Calculated properties

Calculations on YPdP in P21/m with r2SCAN yield an yttrium 4d density of states at the Fermi energy per eV per yttrium atom of 0.15, a palladium 4d density of states at the Fermi energy per eV per palladium atom of 0.089 and a phosphorus 3p density of states at the Fermi energy per eV per phosphorus atom of 0.072.
With r2SCAN + spin-orbit coupling, we obtain for LiAl(SeO$_{4}$)$_{2}$ in C2/m a valence-band spin splitting Δ$_{v}$ of 0.00 meV, a spin-splitting coefficient α$_{VB}$ of 0.00 eV Å, a conduction-band spin splitting of 0.00 meV and a spin-splitting parameter α of the conduction band of 0.00 eV Å.
Calculations on NH$_{4}$PH$_{2}$S$_{2}$ in Cmme with r2SCAN + spin-orbit coupling yield a valence-band spin splitting Δ$_{v}$ of 0.00 meV, a spin-splitting coefficient α$_{VB}$ of 0.00 eV Å, a conduction-band spin splitting of 0.00 meV and a spin-splitting parameter α of the conduction band of 0.00 eV Å.
Calculations on Y3Ru3Ga8 in Immm with r2SCAN yield a ρ × λ (worst axis) of 44.3 ×10⁻¹⁶ Ω m².
Calculations on Ca$_{2}$PdGa$_{6}$ in C2/m with r2SCAN yield a magnitude of C$_{Q}$(Pd) of 27.2 MHz and a max. NQR freq. (Pd) of 7.99 MHz.
With r2SCAN+rVV10, we obtain for Sr2CuAu3Sb4 in P-4m2 an average volume per atom of 24.7 Å3/atom.
With r2SCAN, we obtain for NiPd2Cu in Fm-3m a heat of formation of -0.02 eV/atom.
With r2SCAN+rVV10, we obtain for MgH$_{4}$S$_{2}$Cl$_{2}$ in C2/m a conduction-band density-of-states effective mass of 0.40 m_e, an effective DOS N$_{c}$ (T = 300 K) of 6.3e+18 cm⁻³, an energy difference between the first and second conduction bands of 0.54 eV, a hole effective mass m$_{p}$* of 1.2 m_e, a DOS effective mass m*$_{DOS}$ (holes) of 1.6 m_e and a valence band effective density of states N$_{v}$ at 300 K of 5.3e+19 cm⁻³.
With r2SCAN, we obtain for Cd$_{2}$PaVO$_{6}$ in R3 a ΔE$_{hull}$ of 96 meV per atom, a cohesive energy (E$_{coh}$) of 5.49 eV/atom, a mass per unit volume of 7.71 g/cm³ and an E$_{form}$ (SOC) of -2.478 eV/atom.
Calculations on ThIr2 in Fd-3m with r2SCAN yield a perceptual lightness L* of 83, an a* (CIELAB colour) of -4, a color parameter b* of 8 and a CIELAB chroma of 10.
Calculations on TiTa$_{3}$Fe$_{4}$ in P4/mmm with r2SCAN yield an avg. Im ε$_{inter}$ for λ from 800 to 2500 nm of 25.
Calculations on C$_{16}$H$_{18}$N$_{2}$O$_{3}$S in P-1 with r2SCAN+rVV10 yield a conduction-band density-of-states effective mass of 8.9 m_e, an effective DOS N$_{c}$ (T = 300 K) of 6.7e+20 cm⁻³, an energy difference between the first and second conduction bands of 0.06 eV, a hole effective mass m$_{p}$* of 17 m_e, a DOS effective mass m*$_{DOS}$ (holes) of 9.3 m_e and a valence band effective density of states N$_{v}$ at 300 K of 7.1e+20 cm⁻³.
With HSE06, we obtain for Cs$_{3}$Rb$_{2}$UO$_{6}$ in C2/m a computed VBM–CBM gap of 0.80 eV.
With r2SCAN, we obtain for Ti$_{4}$CrIn$_{3}$ in P4/mmm an unscreened plasma energy of the conduction electrons of 3.12 eV, a minimum unscreened ħω_p over polarizations of 1.72 eV, an energy of the lowest-lying plasmon of 14.05 eV, a solar absorptance α$_{s}$ (opaque) of 47 %, a visible light transmission (VLT) through a 10 nm film of 22 % and a width of the photon-energy range with hyperbolic dispersion of 0.00 eV.
Calculations on Rb(O2)F2 in P-1 with r2SCAN+rVV10 yield a total magnetic moment per atom of 0.00 Bohr magnetons per atom.
Calculations on Ra$_{2}$ScO$_{3}$Cl in P4/nmm with r2SCAN shifted to the HSE06 gap yield a refractive index in the long-wavelength limit of 1.92, an electronic part of the relative permittivity (ε$_{el}$) of 3.69, an index of refraction n for 589 nm light of 1.95, a birefringence Δn at long wavelengths of 0.023, a Δn at 589 nm of 0.024 and an Abbe number of 41.
With r2SCAN, we obtain for BiIr₄S₈ in C2/m an average Bader volume per Bi atom of 27.5 Å³, an average Bader volume per Ir atom of 15.5 Å³ and an average Bader volume per S atom of 18.4 Å³.
Calculations on MnPt7Ge2Bi2 in I4/mmm with r2SCAN yield a bulk elastic modulus of 133 GPa.
With r2SCAN, we obtain for Y$_{3}$Co$_{2}$Ge$_{4}$ in C2/m an yttrium 4d density of states at the Fermi energy per eV per yttrium atom of 0.54, a cobalt 3d density of states at the Fermi energy per eV per cobalt atom of 0.74, a germanium 4s density of states at the Fermi energy per eV per germanium atom of 0.020 and a germanium 4p density of states at the Fermi energy per eV per germanium atom of 0.19.
With r2SCAN, we obtain for Cu$_{2}$MgSe$_{2}$ in P2$_{1}$ an electron effective mass of 0.21 m_e.
With r2SCAN+rVV10, we obtain for Na$_{8}$Bi$_{2}$Se in Immm a hole eff. mass (a direction) of 0.23 m_e, a hole effective mass along the b axis of 1.5 m_e and an effective mass of holes in the c direction of 6.2 m_e.
Calculations on C$_{13}$H$_{19}$NO$_{7}$ in P2$_{1}$ with r2SCAN+rVV10 yield an average Bader volume per C atom of 7.8 Å³, an average Bader volume per H atom of 5.3 Å³, an average Bader volume per O atom of 15.2 Å³ and an average Bader volume per N atom of 11.7 Å³.
Calculations on Y$_{7}$Pd$_{2}$Pt$_{2}$ in Imm2 with r2SCAN yield an average volume per atom of 25.6 Å3/atom.
Calculations on Mg$_{2}$TiGa in P4/mmm with r2SCAN (remark: metallic, and in good metals electrons carry most of the heat) yield an electronic thermal conductivity LσT at 300 K (Wiedemann–Franz) of 38 W/m-K, a ratio of bulk to shear moduli (K/G) of 1.36, a speed of sound (longitudinal) of 6.04 km/s, a transverse sound velocity of 3.68 km/s, a Debye sound velocity v$_{D}$ of 4.06 km/s, a θ$_{Debye}$ of 462 K and a κ$_{ph}$,min of 1.1 W/m-K.